Measurements on unstrained B (β-rhombohedral, R-3m) find an electron mass of 4.5 m_e. DFT (PBEsol) predicts that alpha-rhombohedral B (+1.6% biaxial strain parallel to (11-20)) has a mean electron mass of 0.63 m_e.

hybrid DFT (HSE06) predicts that RaAg2SiS4 (No. 23) has a mean electron mass of 0.25 m_e.